eta-MgZn2 in P63/mmc | r2SCAN meta-GGA | formation energy -0.17 eV atom⁻¹; vs experiment: formation enthalpy -32.7 kJ/mol (MgZn2 type (C14), 298 K)
Ru2FeSi in Fm-3m | r2SCAN meta-GGA | formation energy -0.46 eV atom⁻¹